First-principles data

crystal & system & method & remark & displacement of the Si atom away from the surface [angstrom] & remaining surface coordination of the Si atom, ligands excluded \\
\hline
amorphous SiO2 with 1.4 free OH per nm² & top Si atom (originally bonded to 4 O) carrying 4 CH3COO (the surface has 4 H on its O atoms), 1.45 nm² cell & r2SCAN+rVV10 & a state may be metastable; another Si also takes a fifth neighbour, which the equation doesn't show; one patch of a glass that a learned potential made; the site is in a strained three-membered ring; the surface is metastable, as it has a lower form & 2.46 & 0 \\